Computed values

With PBEsol, we obtain for orthorhombic ordered Ge0.25Si0.75O2 (Immm, orthorhombic) (-1.5% (010) biaxial strain) a longest distance from Si to its first shell of neighbours of 1.832 Å and a strain normal to the (010) plane of 0.524 %.
With EAM (force field), we obtain for rhombohedral Cu2Co3Ni3 (R-3m, rhombohedral) a volume of 11 Å³ per atom.
With PBE+D3(BJ), we obtain for monoclinic TaVSe5 (Pm, monoclinic) (+2% (001) biaxial strain) (remark: doubtful: the gap is so narrow that the bands may be inverted) a hole mass (harmonic mean over directions) of 1.465 m_e.
With PBE, we obtain for zinc-blende MgO a calculated band gap of 3.8 eV. When MgO (rock salt, Fm-3m) is measured, the band gap is 7.7 eV.
With PBE, we obtain for La2PtAgGe2 (P-6m2) a density of states within about 0.2 eV of the Fermi level of 0.589 states/eV per atom.
With PBEsol+D3(BJ), we obtain for triclinic Li4H4SeSO10 (P1, triclinic) (+1% [100] uniaxial strain) a calculated smallest direct gap of 4.245 eV.
With PBEsol, we obtain for trigonal MgZn5O6 (P3m1, trigonal) (+1.5% [1-100] uniaxial strain) a mean transverse strain of -0.554 %.
With optB88-vdW, we obtain for TaNbAs2 (Imm2) a shear modulus (Hill average) of 88.46 GPa, a Young's modulus (Hill average) of 225.6 GPa, a Poisson's ratio (Hill average) of 0.275, a longitudinal speed of sound in a polycrystal of 5.397 km/s, a transverse speed of sound in a polycrystal of 3.005 km/s and an elastic Debye temperature of 380.4 K.
With LDA, we obtain for NbSn2 (Fddd) (+0.5% uniaxial strain along [010]) a longest distance from Nb to its first shell of neighbours of 2.919 Å and a mean transverse strain of -0.155 %.
With r²SCAN, we obtain for Pd2CuSn (P3m1) (at 8 GPa) a volume of 16 Å³ per atom.
Calculations on rhombohedral Ti2CSi (R-3m, rhombohedral) with PBEsol yield a density of 4.428 g/cm³, a mean distance to the nearest neighbour of 2.247 Å, a lattice constant a of 3.024 Å, a lattice constant c of 19.30 Å and a mean distance from the Ti site to its 3 nearest neighbours of 2.098 Å.
Calculations on LaHO2 (P21/m) (-4.5% biaxial strain in the (001) plane, other dimensions held) with PBE+D3 yield a hole mass (harmonic mean over directions) of 3.025 m_e.